Calculated properties

Q: What does G0W0@ωB97X-D3(BJ)//ωB97X-D3(BJ) give for gaseous AlMeI2 (name: diiodo(methyl)aluminium)?
A: The binding energy of occupied level 1 (counted from the highest, with levels of like energy grouped) is 9.8 eV.

Task: estimate the HSE06 ΔSCF on r2SCAN geometries result for interstitial Rh in 4H-carborundum (4H polytype, charge -1, atom: Si with 4 C at 1.86 to 2.00 Å and 1 Rh at 2.29 Å, 2.3 Å from the defect) (remark: such values missed their lab check; the frozen core may make Si's shifts 10 to 20% too large).
Answer: core-level Si 2p binding-energy shift (relative to the same site in the perfect crystal) -0.46 eV and core-level Si 2p binding-energy shift (relative to the mean over Si's sites in the perfect crystal) -0.44 eV

Q: What does LAK on r2SCAN geometries give for an O atom (bonded to 3 In; 2.84 Å from the defect) at an O vacancy (charge 0; the missing O was bonded to 4 In; nearest metals In at 1.5 Å, In at 2.2 Å, In at 2.2 Å, In at 2.5 Å and In at 3.7 Å) in a-InGaO (In:Ga = 3:1) (remark: such values missed their lab check; a learned potential made the glass)?
A: The quadrupole coupling C_Q of ¹⁷O is 4.81 MHz.

Task: estimate the r2SCAN+rVV10//rev-vdW-DF2 result for Rh(CH2CHCH2)3 adsorbed on Rh(100) (remark: the same calculation in rev-vdW-DF2 missed its lab check on binding energies; a bond is so stretched that an adsorbate may be little more than its pieces).
Answer: harmonic free energy of adsorption at 10 Pa (200 °C) -3.68 eV, harmonic free energy of adsorption at 10 Pa (300 °C) -3.39 eV and harmonic free energy of adsorption at 10 Pa (400 °C) -3.11 eV

Task: estimate the RPBE result for ruthenium monosilicide (Pm-3m) (pure shear stress on the (110) plane in the [001] direction).
Answer: true shear stress (at 1.4% shear strain) 0.92 GPa, true shear stress (at 3.5% shear strain) 2.43 GPa, true shear stress (at 7% shear strain) 5.26 GPa and true shear stress (at 10.5% shear strain) 8.15 GPa

Q: What does TASK on r2SCAN geometries give for Te-site-doped CdTe (F-43m) with 4.5×10²⁰ P atoms per cm³ (3.12% of that sublattice) (periodic dopant array, charge state q = 0, cell fixed to the undoped r2SCAN+rVV10 lattice, no SOC) (remark: the same calculation in HSE06 missed its lab check)?
A: The calculated change in the band gap (undoped host with as many holes in jellium) is 0.016 eV, the rise of the absorption edge (undoped host with as many holes in jellium) is 0.257 eV, the optical effective mass (undoped host with as many holes in jellium) is 0.622 m_e and the unscreened plasma energy (undoped host with as many holes in jellium) is 1.00 eV.

Q: What does r2SCAN meta-GGA give for Ta on the Zr site adjacent to Sr on the Zr site in m-zirconium(IV) oxide (ground-state configuration in each charge state) (remark: one charge would lose its carrier to a band; not checked against measurements)?
A: The transition level above valence band (-1/-2) is 4.18 eV, the pressure coefficient of the transition level's height above the valence band (-1/-2) is 16 meV/GPa and the pressure coefficient of the transition level's depth below the conduction band (-1/-2) is -16 meV/GPa.

Task: estimate the rev-vdW-DF2 result for bilayer GaSe-structure Ga2SSe in AbbA BaaB stacking with S faces meeting at the interface (Se-Ga-Ga-S below, S-Ga-Ga-Se above) (site letters run upward through the stack, cations lowercase and anions uppercase) (remark: not checked against measurements; sensitive to the choice of valence shells).
Answer: interlayer spacing between the facing atomic planes 3.138 Å

Task: estimate the LAK on r2SCAN geometries result for an O atom (bonded to 2 Ga and 1 Zn; 1.91 Å from the defect) at interstitial H (charge +1; as a hydroxyl; nearest metals Zn at 2.4 Å, Ga at 2.4 Å, Ga at 2.6 Å, Zn at 2.6 Å and Ga at 2.8 Å) in a-GaZnO (Ga:Zn = 2:1) (remark: such values missed their lab check; a learned potential made the glass; includes a lasting rearrangement of the glass).
Answer: quadrupole coupling C_Q of ¹⁷O 4.96 MHz

Task: estimate the r2SCAN+rVV10 on rescaled r2SCAN geometries result for the bound vacancy–oxygen pair in rhenium (P63/mmc) (O adjacent to 3 Re) (remark: not checked against measurements).
Answer: binding energy of interstitial O to the vacancy (positive if they attract, without zero-point energy) 2.20 eV and binding energy of interstitial O to the vacancy (positive if they attract, with zero-point energy from r2SCAN) 2.23 eV

Q: What does r2SCAN meta-GGA give for a Ga atom (with a share of the trapped electrons; neighbours O at 1.92, 1.93, 2.11 and 2.11 Å; nearest metal Ga at 2.48 Å; 2.54 Å from the defect) at an O vacancy holding one H (charge -1; as H on metal; the missing O was bonded to 1 In and 3 Ga; nearest metals Ga at 1.8 Å, Ga at 2.0 Å, In at 2.5 Å, Ga at 2.5 Å and Ga at 3.1 Å) in amorphous In-Ga-Zn oxide (In:Ga:Zn = 1:4:1) (remark: not checked against measurements; a learned potential made the glass; metals trap two of the electrons, and in HSE06 such forms are almost never as stable as charge +1; without the cell's charged background, about 0.2 eV higher per unit of positive charge; with the core hole its sign may differ)?
A: The initial-state Ga 1s binding-energy shift (relative to its element's mean in the defect-free film) is -0.26 eV and the initial-state Ga 1s binding-energy shift (relative to the same atom without the defect) is -0.14 eV.

Task: estimate the LAK on r2SCAN geometries result for a Ga atom (bonded to 4 O; 2.29 Å from the defect) at interstitial H (charge -1; as H on metal; nearest metals In at 1.8 Å, Ga at 1.9 Å, Ga at 2.3 Å, In at 2.6 Å and Ga at 3.7 Å) in amorphous In-Ga-Zn oxide (In:Ga:Zn = 3:2:1) (remark: such values missed their lab check; a learned potential made the glass; usually not the lowest form at this charge; includes a lasting rearrangement of the glass).
Answer: quadrupole coupling C_Q of ⁷¹Ga 18.7 MHz

Q: What does r2SCAN molecular dynamics give for the recoil ejection of SiF from the surface of Si0.5Ge0.5(100)-(2×1) with one H on each dimer atom, then H replaced by F at 1.6 per nm² (SiF launched outward along the surface normal as a whole with 7.872 eV, one trajectory, 1 Si-Si and 2 Si-Ge bonds to the substrate, Si 1.55 Å under the highest atom, 1.22 nm² surface cell, 0 K)?
A: The rise of the SiF (at 10.3 fs) is 0.57 Å, the rise of the SiF (at 19.3 fs) is 1.01 Å, the rise of the SiF (at 32.8 fs) is 1.54 Å, the rise of the SiF (at 47.8 fs) is 2.04 Å, the rise of the SiF (at 64.3 fs) is 2.52 Å and the rise of the SiF (at 83.8 fs) is 3.01 Å.

Task: estimate the DD-r2SCAN result for a vacancy on the O sublattice adjacent to Mg on the Hf site in ordered Hf0.5Zr0.5O2 (Pc) (O site, 2 Hf + 2 Zr neighbours at a mean 2.19 Å, net moment 1 μB at charge -1 and 0 μB at charge -2, metastable form at charge -1) (remark: such barriers missed their lab check, and real ones can be far lower).
Answer: classical capture barrier from the configuration-coordinate curves (electron capture at charge -1) 0.14 eV and Marcus capture barrier (electron capture at charge -1) 0.11 eV

Task: estimate the r2SCAN on HSE06 geometries result for Os on Al's site in alpha-Al2O3 (R-3c) (charge +3, spin 1, about C1 symmetry, nucleus: O with 1 Os at 1.90 Å and 3 Al at 1.91 to 2.10 Å, 1.9 Å from the atom with the most spin).
Answer: quadrupole coupling eQVzz/h of ¹⁷O -3.57 MHz and net spin on the atom (in its Voronoi cell) 0.189 electrons

Task: estimate the transition-state theory on HSE06-D3(BJ)//r2SCAN+rVV10 result for the reaction (O)2Sn(NMe2)2* + H2O → (O)2Sn(NMe2)(OH)* + HNMe2 (co-reactant's ligand exchange; following O-H* + Sn(NMe2)4 → O-Sn(NMe2)3* + HNMe2 and then O-H* + O-Sn(NMe2)3* → (O)2Sn(NMe2)2* + HNMe2; the grafted Sn is bonded to two O of the surface) on a-SiO2 (4.1 OH/nm²) (calculated in a cell of 1.45 square nanometers) (remark: r2SCAN+rVV10 missed its lab check on barriers; one patch of a glass that a learned potential made; the products lie above the transition state).
Answer: log10 of the rate constant of crossing the barrier in s⁻¹ (from the adsorbed state, 300 °C) 8.8 and log10 of the rate constant of crossing the barrier in s⁻¹ (from the adsorbed state, 400 °C) 9.3